Simulation summary

Within LDA, Hf<sub>5</sub>NiSn<sub>3</sub> (space group P6<sub>3</sub>/mcm) is found to have a mean atomic volume of 19.3 Å3/atom.